First-principles data

Within r2SCAN, for the best-conducting or the mean polarisation, Ca2Pd2Hg [Immm] is found to have a lowest plasmon energy (best-conducting or mean polarization) of 9.44 eV.
Within r2SCAN, for the best-conducting or the mean polarisation, MgPd4In3 [Im-3m, No. 229] is found to have a lowest plasmon energy (best-conducting or mean polarization) of 11.61 eV.
Within PBEsol, for the best-conducting or the mean polarisation, HfWB2 [Amm2, No. 38] (wavelength: 633, thickness: 10) (remark: above a zero of ε1 at 0.38 eV that is too damped to count) is found to have a lowest plasmon energy (best-conducting or mean polarization) of 22.55 eV.
BaIn4 [I4/mmm, No. 139] was studied in r2SCAN+rVV10, for the best-conducting or the mean polarisation, where its lowest plasmon energy (best-conducting or mean polarization) equals 10.68 eV.
Within r2SCAN+rVV10, for the best-conducting or the mean polarisation, Sr3Tl2Ge [Cmcm, No. 63] is found to have a lowest plasmon energy (best-conducting or mean polarization) of 10.63 eV.
SrPd2Si2 [I4/mmm, No. 139] (wavelength: 800, thickness: 10) was studied in PBEsol, for the best-conducting or the mean polarisation (remark: above a zero of ε1 at 2.58 eV that is too damped to count), where its lowest plasmon energy (best-conducting or mean polarization) equals 13.99 eV.
Within r2SCAN, for the best-conducting or the mean polarisation, Sc2RuHg [P4/mmm, No. 123] (remark: above a zero of ε1 at 2.25 eV that is too damped to count) is found to have a lowest plasmon energy (best-conducting or mean polarization) of 12.58 eV.
Lu4PbC2Sb [P-6m2, No. 187] (wavelength: 633, thickness: 10) was studied in r2SCAN+rVV10, for the best-conducting or the mean polarisation, where its lowest plasmon energy (best-conducting or mean polarization) equals 15.65 eV and its threshold energy for interband transitions to give ε″ = 1 (most conductive or averaged polarisation) equals 0.40 eV.
Within r2SCAN+rVV10, for the best-conducting or the mean polarisation, TaNbS4 [P-6m2, No. 187] is found to have a lowest plasmon energy (best-conducting or mean polarization) of 0.68 eV.
Within r2SCAN, for the best-conducting or the mean polarisation, BaTl6 [R-3m, No. 166] is found to have a lowest plasmon energy (best-conducting or mean polarization) of 9.70 eV.
Rb4HgC16 [P-3m1, No. 164] was studied in r2SCAN, for the best-conducting or the mean polarisation, where its lowest plasmon energy (best-conducting or mean polarization) equals 2.11 eV.
Within r2SCAN, for the best-conducting or the mean polarisation, ScN6 [P63/m, No. 176] (remark: above a zero of ε1 at 0.41 eV that is too damped to count) is found to have a lowest plasmon energy (best-conducting or mean polarization) of 3.60 eV.
NaHf2S4 [P2/m] was studied in r2SCAN, for the best-conducting or the mean polarisation, where its lowest plasmon energy (best-conducting or mean polarization) equals 1.50 eV.
Within PBEsol, for the best-conducting or the mean polarisation, Au2Sb4Te3 [P-3m1, No. 164] (wavelength: 633, thickness: 10) is found to have a lowest plasmon energy (best-conducting or mean polarization) of 16.65 eV.
MgPdAl [Pnma] (wavelength: 633, thickness: 10) was studied in PBE, for the best-conducting or the mean polarisation, where its lowest plasmon energy (best-conducting or mean polarization) equals 15.27 eV.
Pt3CuAl8 [Pm-3m, No. 221] was studied in r2SCAN, for the best-conducting or the mean polarisation, where its lowest plasmon energy (best-conducting or mean polarization) equals 2.83 eV.